Q: What does DFT (r2SCAN) give for tetragonal VNbC (P4/nmm, tetragonal)?
A: The D(E) averaged from about 0.2 eV below to about 0.2 eV above EF is 0.388 states/eV per atom, the intraband plasma frequency ωp (isotropic average) is 5.051 eV, the ab-plane unscreened plasma frequency is 5.488 eV, the intraband plasma frequency ωp (E ∥ c) is 4.035 eV, the orientation-averaged ρλ product is 11.53 10⁻¹⁶ Ω m² and the in-plane ρλ product is 9.646 10⁻¹⁶ Ω m².